Simulation summary

r2SCAN+U run on MgZn₂Mn₃O₈ (magnesium zinc manganese oxide) (P1) finished: average QTAIM charge of Mg = 1.75 e, average QTAIM charge of Zn = 1.33 e, average QTAIM charge of Mn = 1.87 e, average QTAIM charge of O = -1.25 e
r2SCAN+rVV10 run on Ti₅S₈ (titanium sulfide) (Pm) finished: average QTAIM charge of Ti = 1.73 e, average QTAIM charge of S = -1.08 e